r2SCAN meta-GGA predicts that Gd2Bi2S3O3 (space group Cm, #8) (remark: doubtful: it includes the strain energy of another functional's geometry) has a mixing energy relative to GdBiO3 and GdBiS3 in the Cm structure of -33.56 meV/atom.